First-principles data

* SiO$_2$(101) surface in the α-cristobalite phase with a silanol number of 4.9 OH/nm² (single silanols), etch step (*O)2TiF2 + HCl(g) → (*O)TiClF2 + *OH (HCl breaking the Ti-O back bond; once the site has reacted with 1 HF; Ti in place of the reacting Si atom; the site also has a dative bond to *OH), 1.63 nm² supercell: RPBE//r²SCAN+rVV10 (remark: r2SCAN+rVV10 missed its lab check on barriers) activation energy from the adsorbed state 0.87 eV, ΔE‡ measured from the separated reactants 0.77 eV, reverse energy barrier ΔE‡ relative to an intermediate 0.29 eV
* Mo native oxide, modeled as a-MoO$_3$ with 4.1 OH/nm², methoxo(methyl)bis(methylcyclopentadienyl)hafnium adsorbed, 1.46 nm² surface unit cell: transition-state theory on HSE06-D3(BJ)//r²SCAN+rVV10 (remark: not checked against measurements; a lower, reacted state exists; an electron probably moves on adsorption; one patch of a glass that a learned potential made) molecular desorption activation energy from the local Arrhenius slope at 250 °C 0.82 eV, log10 of the molecular desorption rate constant in s⁻¹ at 150 °C 9.3, log10 of the molecular desorption rate constant in s⁻¹ at 250 °C 11.2, log10 of the molecular desorption rate constant in s⁻¹ at 350 °C 12.5
* wurtzite ZnO (space group P63mc), C on O's site, in its lowest form at each charge: HSE06 (remark: not checked against measurements) lowest principal value of the elastic dipole tensor for q = -1, E$_F$ = E$_{VBM}$ (positive = expansive) 0.1 eV, intermediate principal component of the defect elastic dipole in charge state -1, Fermi energy at the valence-band maximum, positive for a defect that expands the host 4.0 eV, highest elastic dipole principal value for the defect with charge -1, Fermi level at the top of the valence band (expansion positive) 4.1 eV
* amorphous gallium zinc oxide with an atomic Ga:Zn ratio of 1:5, Zn atom (bonded to 3 O and 1 H; to 3 O without the defect; 1.75 Å from the defect) at an O vacancy holding one H (charge -1; as H on metal; the missing O was bonded to 4 Zn; nearest metals Zn at 1.4 Å, Zn at 1.6 Å, Zn at 1.8 Å, Zn at 2.2 Å and Zn at 3.6 Å): LAK on r²SCAN geometries (remark: such values missed their lab check; a learned potential made the glass; metals trap two of the electrons, and in HSE06 such forms are almost never as stable as charge +1) zinc-67 quadrupolar coupling C_Q 26.5 MHz
* transition state for the gas-phase ligand-exchange reaction MoOF$_4$ + AlH(CH$_3$)$_2$ → MoH(O)F$_3$ + Al(CH$_3$)$_2$F, singlet channel, step 2 out of 2: ωB97X-V distance between the Al and F atoms that become bonded in the reaction 1.75 Å, Al-F MBO (bond formed on reaction) 0.71
* CCN/t-MoSi$_2$(112) (Si-terminated): RPBE//rev-vdW-DF2 (remark: the same calculation in rev-vdW-DF2 missed its lab check) formation energy taking CH$_4$(g), NH$_3$(g) and H$_2$(g) as reference states 4.28 eV
* TaSi$_2$ (space group P6$_2$22), vacancy-mediated migration of magnesium, substituting for Si, as a complex with a vacant Si site: optB86b-vdW on r²SCAN geometries (remark: not checked against measurements) E$_b$(solute–vacancy), with E$_b$ > 0 for attraction 0.07 eV
* clean Si(001)-2×1 at an in-plane strain of −3.0%, reaction PH3(g) → PH2* + H* (dissociative adsorption) at the two atoms of one dimer (bare Si and bare Si), surface cell area 2.22 nm²: r²SCAN+rVV10 d(P–Si) at the TS (bond formed) 2.28 Å, d(H–Si) at the TS (bond formed) 2.01 Å, TS bond length of the P–H bond that is cleaved 1.59 Å, lower bound on ν$_{imag}$ at the transition state 932 cm^-1
* ZrO$_2$:Gd,Ti (antipolar Pbca, Gd = 12.5% of cations, Ti = 6.25% of cations, compensating V_O = 3.12% of O sites), fully relaxed Zr$_{26}$Gd$_4$Ti$_2$O$_{62}$ supercell, one special quasi-random structure: r²SCAN+rVV10 effective coordination number (ECN) of Gd 6.6, mean interatomic distance from Gd to its bonded neighbors 2.302 Å, effective coordination number (ECN) of Zr 6.6, mean interatomic distance from Zr to its bonded neighbors 2.143 Å, effective coordination number (ECN) of Ti 5.3, mean interatomic distance from Ti to its bonded neighbors 1.940 Å
* beta-Si$_3$N$_4$ (space group P6$_3$/m), substitutional mercury on the silicon site, total magnetization (μB): 1 for q = -3, 0 for q = -4: HSE06 (remark: it has rearranged away from the named sites; one charge is never the lowest (negative U); an unsure charge correction; such values missed their lab check) luminescence band width at 0 K for capture of a hole by the defect with charge -4 0.47 eV
* gaseous TaClBr⁺, triplet, cation of: bromochlorotantalum: B2GP-PLYP-D3(BJ)//ωB97X-D3(BJ) (remark: the singlet is spin-contaminated, so the true gap is probably about twice this) singlet–triplet splitting ΔE$_{ST}$ (singlet minus triplet, no ZPE) 0.18 eV
* gas-phase dissociative ionization e⁻ + SiCl2(NHtBu) → SiCl2 + NHtBu⁺ (rearranged) + 2 e⁻: PBE0-D3(BJ)//ωB97X-D3(BJ) (remark: not checked against measurements) thermodynamic threshold energy at 0 K 7.58 eV